{"compound": "NaSrHg", "space_group": "I4/mmm", "method": "r2SCAN+rVV10", "modulus of rigidity (G) [GPa]": 11, "Young's modulus [GPa]": 28}
{"compound": "tetragonal dinickel boride", "space_group": "I4/mcm", "method": "PBEsol", "modulus of rigidity (G) [GPa]": 113, "Young's modulus [GPa]": 298}
{"compound": "hexagonal SrPdSi", "space_group": "P63/mmc", "method": "r2SCAN", "modulus of rigidity (G) [GPa]": 21, "Young's modulus [GPa]": 57}
{"compound": "triclinic CrHf14ZrO32", "space_group": "P1", "method": "r2SCAN", "modulus of rigidity (G) [GPa]": 101, "Young's modulus [GPa]": 260}
{"compound": "hexagonal tungsten digermanide", "space_group": "P6222", "method": "r2SCAN", "modulus of rigidity (G) [GPa]": 109, "Young's modulus [GPa]": 274}
{"compound": "hexagonal ZrMn6GaGe5", "space_group": "P-6m2", "method": "r2SCAN", "modulus of rigidity (G) [GPa]": 105, "Young's modulus [GPa]": 252}
{"compound": "hexagonal TmNb2B6", "space_group": "P6/mmm", "method": "r2SCAN", "modulus of rigidity (G) [GPa]": 217, "Young's modulus [GPa]": 506}
{"compound": "monoclinic Ca4CeN4", "space_group": "C2/m", "method": "r2SCAN", "modulus of rigidity (G) [GPa]": 46, "Young's modulus [GPa]": 117}
{"compound": "triclinic Cu8MgMn7O16", "space_group": "P-1", "method": "r2SCAN+U", "modulus of rigidity (G) [GPa]": 47, "Young's modulus [GPa]": 127}
{"compound": "HgIn6Te4", "space_group": "P-1", "method": "r2SCAN+rVV10", "modulus of rigidity (G) [GPa]": 12, "Young's modulus [GPa]": 32}
{"compound": "tetragonal Sc8PtIn23", "space_group": "P4/mmm", "method": "r2SCAN", "modulus of rigidity (G) [GPa]": 34, "Young's modulus [GPa]": 89}
{"compound": "monoclinic TlAsSe3", "space_group": "P21", "method": "r2SCAN+rVV10", "modulus of rigidity (G) [GPa]": 6, "Young's modulus [GPa]": 18}
{"compound": "orthorhombic Cu2SiSe2S", "space_group": "Imm2", "method": "r2SCAN+rVV10", "modulus of rigidity (G) [GPa]": 31, "Young's modulus [GPa]": 82}
{"compound": "monoclinic LiAgV2O4F4", "space_group": "P2/c", "method": "r2SCAN+rVV10", "modulus of rigidity (G) [GPa]": 32, "Young's modulus [GPa]": 84}
{"compound": "orthorhombic CaNiGa4", "space_group": "Cmcm", "method": "r2SCAN", "modulus of rigidity (G) [GPa]": 47, "Young's modulus [GPa]": 117}
{"compound": "CdI2-type vanadium diiodide", "space_group": "P-3m1", "method": "r2SCAN+rVV10", "modulus of rigidity (G) [GPa]": 12, "Young's modulus [GPa]": 31}